First-principles data

We ran r2SCAN on the (011) face of Ti3Nb13 [Amm2] and found that its γ_surf is 2.1 J/m^2.
We ran r2SCAN on the (211) face of KGaTe2 [I-42d] and found that its γ_surf is 0.3 J/m^2.
When the (001) face of Ac2SnTe [I4_1/amd] is calculated with r2SCAN+rVV10, the γ_surf is 0.6 J/m^2.
We ran r2SCAN+rVV10 on the (10-14) face of (SF6)(SeF6)7 [R-3] and found that its γ_surf is 0.1 J/m^2.
When the (0001) face of MnGe2Se4 [R-3m] is calculated with r2SCAN+rVV10, the γ_surf is 0.2 J/m^2.
We ran r2SCAN on the (100) face of Ba6Au3Sb [Amm2] and found that its γ_surf is 0.4 J/m^2.
We ran r2SCAN on the (0001) surface of MgVO3 [R-3] and found that its γ_surf is 1.2 J/m^2.
When the (100) face of β-NaFeO2-type lithium thiogallate is calculated with r2SCAN+rVV10, the γ_surf is 0.7 J/m^2.